First-principles data

- Zr₃Ni₄BiAsSb₂ in I222, No. 23: HSE06 energy relative to the composition-weighted average of Zr₃Ni₄Bi₂Sb₂ and Zr₃Ni₄As₂Sb₂ in their I4̄2m forms 11.04 meV per atom